tetragonal TiPdCu (I4mm)
functional: r2SCAN
mass density: 8.489 g cm⁻³
average nearest-neighbor distance ⟨d_NN⟩: 2.653 Å
lattice parameter a: 3.238 Å
unit-cell parameter c: 8.127 Å
⟨d_NN⟩ (Ti site, 10-fold coordination): 2.667 Å

MnCo2Pb (Fm-3m)
functional: r2SCAN
mass density: 11.25 g cm⁻³
average nearest-neighbor distance ⟨d_NN⟩: 2.631 Å
lattice parameter a: 6.076 Å
⟨d_NN⟩ (Pb site, 8-fold coordination): 2.631 Å

rhombohedral ordered PbSi1.5Ge2.5 (R3m)
functional: r2SCAN
mass density: 5.689 g cm⁻³
average nearest-neighbor distance ⟨d_NN⟩: 2.461 Å
lattice parameter a: 4.121 Å
unit-cell parameter c: 51.30 Å
⟨d_NN⟩ (Pb site, 4-fold coordination): 2.660 Å

tetragonal ZnSb2 (I4122)
functional: r2SCAN
mass density: 6.133 g cm⁻³
average nearest-neighbor distance ⟨d_NN⟩: 2.767 Å
lattice parameter a: 8.389 Å
unit-cell parameter c: 4.754 Å
⟨d_NN⟩ (Zn site, 4-fold coordination): 2.767 Å